Formula; System; Theory; Longest C–F bond in the adsorbed species [Å]
Ir(hfac) adsorbed on Ir(211); hfac: hexafluoroacetylacetonate; rev-vdW-DF2; 1.36